Computed values

compound  space group  case  method  elastic strain energy [meV atom⁻¹]  mean in-plane stress (negative in compression) [GPa]
Cd3Zn2Se2Te3  R3m  +1.5% biaxial strain in the (0001) plane, other dimensions held  Stillinger-Weber (force field)  4.815  1.742